bare monoclinic WO3(001), ordered monolayer of the thiol C4H10S (R-SH → RS* + H*, R = butyl, H* on a surface anion) by BEEF-vdW on rev-vdW-DF2 geometries (remark: this kind of calculation missed its lab check; at one density or more, protons moved, so the layer isn't quite the equation's product) -> most favorable packing density by energy per molecule (1.84 or 3.69) 3.69 molecules/nm²
bare TiN(100), ordered monolayer of the carboxylic acid C7H6O2 (R-COOH → RCOO* + ½ H2, R = phenyl) by BEEF-vdW on rev-vdW-DF2 geometries (remark: this kind of calculation missed its lab check) -> packing density with the lowest energy per molecule among 3.2, 3.74 and 4.48 3.74 molecules/nm²
TiO₂(101) (anatase, clean surface), ordered monolayer of the amine C18H39N (R-NH2 → RNH2*, R = octadecyl) by r2SCAN+rVV10 on rev-vdW-DF2 geometries (remark: this kind of calculation missed its lab check) -> packing density with the lowest energy per molecule among 2.58, 3.45 and 5.17 2.58 molecules/nm²
bare Cu(111) surface, ordered monolayer of the sulfonic acid C10H5F17O3S (R-SO3H → RSO3* + ½ H2, R = 1H,1H,2H,2H-perfluorodecyl) by r2SCAN+rVV10 on rev-vdW-DF2 geometries (remark: this kind of calculation missed its lab check) -> packing density with the lowest energy per molecule among 2.6, 3.04 and 3.64 3.64 molecules/nm²
bare Co(0001), ordered monolayer of the carboxylic acid C5H10O2 (R-COOH → RCOO* + ½ H2, R = butyl) by BEEF-vdW on rev-vdW-DF2 geometries (remark: this kind of calculation missed its lab check) -> packing density with the lowest energy per molecule among 3.81, 4.76 and 5.44 4.76 molecules/nm²
bare α-Al2O3(0001), ordered monolayer of the phosphonic acid C11H25O3P (R-PO(OH)2 → RPO3H* + H*, R = undecyl, H* on a surface anion) by r2SCAN+rVV10 on rev-vdW-DF2 geometries (remark: this kind of calculation missed its lab check; at one density or more, protons moved, so the layer isn't quite the equation's product; at one density or more, includes a rearrangement of the surface) -> packing density with the lowest energy per molecule among 2.56, 3.41 and 5.11 2.56 molecules/nm²
bare monoclinic ZrO2(-111), ordered monolayer of the carboxylic acid C5H10O2 (R-COOH → RCOO* + H*, R = butyl, H* on a surface anion) by optB88-vdW on rev-vdW-DF2 geometries (remark: this kind of calculation missed its lab check) -> most favorable packing density by energy per molecule (2.25 or 4.51) 2.25 molecules/nm²
bare Cu₂O(111) surface, ordered monolayer of the phosphonic acid C7H9O3P (R-PO(OH)2 → RPO3H* + H*, R = benzyl, H* on a surface anion) by r2SCAN+rVV10 on rev-vdW-DF2 geometries (remark: this kind of calculation missed its lab check; a non-stoichiometric surface may be more stable; at one density or more, not every molecule is bonded to the surface; at one density or more, protons moved, so the layer isn't quite the equation's product; at one density or more, includes a rearrangement of the surface) -> most favorable packing density by energy per molecule (3.23 or 4.84) 3.23 molecules/nm²
clean (1̄11) surface of monoclinic HfO₂, ordered monolayer of the sulfonic acid C18H38O3S (R-SO3H → RSO3* + H*, R = octadecyl, H* on a surface anion) by BEEF-vdW on rev-vdW-DF2 geometries (remark: this kind of calculation missed its lab check) -> most favorable packing density by energy per molecule (2.29 or 4.58) 2.29 molecules/nm²
bare Rh(111), ordered monolayer of the thiol C12H26S (R-SH → RS* + ½ H2, R = dodecyl) by rev-vdW-DF2 (remark: this kind of calculation missed its lab check) -> packing density with the lowest energy per molecule among 4.02, 4.6 and 5.36 4.02 molecules/nm²
bare W(110) surface, ordered monolayer of the phosphonic acid C2H7O3P (R-PO(OH)2 → RPO3H* + ½ H2, R = ethyl) by optB88-vdW on rev-vdW-DF2 geometries (remark: this kind of calculation missed its lab check) -> packing density with the lowest energy per molecule among 3.54, 4.04 and 4.72 4.72 molecules/nm²
bare Ru(0001), ordered monolayer of the alcohol C4H10O (R-OH → RO* + ½ H2, R = butyl) by BEEF-vdW on rev-vdW-DF2 geometries (remark: this kind of calculation missed its lab check) -> packing density with the lowest energy per molecule among 3.97, 4.54 and 5.29 3.97 molecules/nm²
silanol-terminated alpha-quartz SiO₂(0001) (9.7 OH nm⁻², all geminal), ordered monolayer of the silanetriol C11H26O4Si (O-H* + R-Si(OH)3 → O-Si(OH)2R* + H2O, R = 11-hydroxyundecyl) by BEEF-vdW on rev-vdW-DF2 geometries (remark: this kind of calculation missed its lab check; the silanes aren't cross-linked; at one density or more, includes a rearrangement of the surface) -> most favorable packing density by energy per molecule (3.25 or 4.87) 3.25 molecules/nm²
bare Mo(110) surface, ordered monolayer of the phosphonic acid C11H25O4P (R-PO(OH)2 → RPO3H* + ½ H2, R = 11-hydroxyundecyl) by rev-vdW-DF2 (remark: this kind of calculation missed its lab check) -> packing density with the lowest energy per molecule among 3.58, 4.09 and 4.77 4.77 molecules/nm²
bare Au(111) surface, ordered monolayer of the thiol C4H10S (R-SH → RS* + ½ H2, R = butyl) by r2SCAN+rVV10 on rev-vdW-DF2 geometries (remark: this kind of calculation missed its lab check; without the metal adatoms that real thiolates bind; without the herringbone reconstruction) -> packing density with the lowest energy per molecule among 3.92, 4.58 and 5.49 3.92 molecules/nm²
bare wurtzite ZnO(10-10), ordered monolayer of the thiol C18H38S (R-SH → RS* + H*, R = octadecyl, H* on a surface anion) by r2SCAN+rVV10 on rev-vdW-DF2 geometries (remark: this kind of calculation missed its lab check) -> packing density with the lowest energy per molecule among 2.98, 3.98 and 4.47 2.98 molecules/nm²
bare Ta(110) surface, ordered monolayer of the thiol C4H10S (R-SH → RS* + ½ H2, R = butyl) by BEEF-vdW on rev-vdW-DF2 geometries (remark: this kind of calculation missed its lab check) -> packing density with the lowest energy per molecule among 3.72, 4.35 and 5.21 3.72 molecules/nm²